First-principles data

We ran LAK on r²SCAN geometries on an In atom (bonded to 6 O; 2.60 Å from the defect) at interstitial H (charge +1; as a hydroxyl; nearest metals Zn at 2.3 Å, Zn at 2.3 Å, Zn at 2.5 Å, In at 2.6 Å and Ga at 2.9 Å) in a-InGaZnO4 (remark: such values missed their lab check, which had only other elements; a learned potential made the glass) and found that its ¹¹⁵In C_Q is 235 MHz.